rev-vdW-DF2 predicts that the band of the Si-O stretch of OH bonded to Si (mixed with the motion of the slab's own bonds; the 3rd highest in wavenumber of 3 such; 2 modes per cell) at the reacting site after the step O-SiHCl2* + H2O → O-SiHCl(OH)* + HCl (earlier: SiHCl3 binds at O-H and loses Cl as HCl) on a-SiO2 with 4.1 surface OH sites per nm² (1.5 nm² cell) (remark: not checked against measurements; one small patch, and a learned potential made the glass; the product may have lower forms) has an infrared band strength per cell for out-of-plane polarisation of 11 km/mol. r2SCAN+rVV10 predicts that the band of the O-H stretch of hydrogen-bonded OH bonded to Si (one mode per cell) at the reacting site after the step O-H* + Hf(NEtMe)4 → O-Hf(NEtMe)3* + HNEtMe on 2×1-reconstructed (100) face of silicon with each row consisting of identically oriented OH–Si–Si–H dimers (1.2 nm² cell) (remark: not checked against measurements; this method's intensities are noisy on Si and Ge, and weak ones by twofold or more; the product may have lower forms) has an infrared band strength per cell for out-of-plane polarisation of 320 km/mol. GGA-PBEsol gives the band of the wag of NH2 bonded to Si (mixed with the motion of the slab's own bonds; Si-N stretch of NH2 bonded to Si; 6 modes per cell) on β-Si3N4(10-10) with 4.5 NH2 and 4.5 NH per nm² (1.3 nm² cell) (remark: not checked against measurements; less sure, as it couples to atoms that were held; rough, from few k-points) an infrared intensity per cell, sum of the two in-plane polarizations of 2500 km/mol. GGA-PBEsol predicts that the band of the bend of OH bonded to Hf (one mode per cell) at the reacting site before the step OH* + EtSH → SEt* + H2O on (-111) facet of monoclinic HfO2 hydroxylated to 2.3 terminal and 2.3 bridging OH sites per nm² (1.3 nm² cell) (remark: not checked against measurements; rough, from few k-points) has an infrared intensity per cell, sum of the two in-plane polarizations of 85 km/mol. rev-vdW-DF2 gives the band of the symmetric Mo-F stretch of F bonded to Mo (mixed with the Al-O stretch of OH bonded to two Al; bend of OH bonded to two Al; one mode per cell) at the reacting site after the step O-H* + MoF6 → O-MoF5* + HF on hydroxylated α-Al2O3(0001) surface with 15.3 bridging OH groups per nm² (1.4 nm² cell) (remark: not checked against measurements; the product may have lower forms) an infrared band strength per cell for out-of-plane polarisation of 2.0 km/mol.